| formula | space group | method | result |
|---|---|---|---|
| CuMnGeS4 | #74 | r²SCAN | Cu phonon band center 130 cm^-1; Mn phonon band center 201 cm^-1; Ge phonon band center 155 cm^-1; S phonon band center 244 cm^-1 |
| Er2Ru2O7 | #227 | r²SCAN | Er phonon band center 122 cm^-1; Ru phonon band center 249 cm^-1; O phonon band center 447 cm^-1 |
| PbBi2CdO6 | R3 | r²SCAN | Pb phonon band center 132 cm^-1; Bi phonon band center 98 cm^-1; Cd phonon band center 128 cm^-1; O phonon band center 350 cm^-1 |
| HfCoP | #62 | r²SCAN | Hf phonon band center 142 cm^-1; Co phonon band center 210 cm^-1; P phonon band center 350 cm^-1 |
| Rh3VS4 | #215 | r²SCAN | Rh phonon band center 137 cm^-1; V phonon band center 320 cm^-1; S phonon band center 294 cm^-1 |
| LaAuOTe | Cmme | r²SCAN | La phonon band center 126 cm^-1; Au phonon band center 66 cm^-1; O phonon band center 338 cm^-1; Te phonon band center 107 cm^-1 |
| kotoite-type Cd3(BO3)2 | - | r²SCAN | Cd phonon band center 127 cm^-1; B phonon band center 867 cm^-1; O phonon band center 473 cm^-1 |
| Ba4MnSb3O12 | #229 | r²SCAN+U | Ba phonon band center 103 cm^-1; Mn phonon band center 192 cm^-1; Sb phonon band center 219 cm^-1; O phonon band center 331 cm^-1 |